Computed values

According to r2SCAN+rVV10, the band of the O-H stretch of OH bonded to Si (one mode per cell) at the reacting site before the step O-Ru(C5H5)(CO)2* + H2O → O-Ru(OH)(CO)2* + CpH (earlier: RuCpEt(CO)2 binds at O-H and loses Et as C2H6) on OH-terminated α-cristobalite SiO₂(101) with 4.9 single Si-OH groups per nm² (cell covering 1.6 square nanometres) (remark: not checked against measurements) has an IIR per cell (E ⊥ surface) of 3.0 km/mol.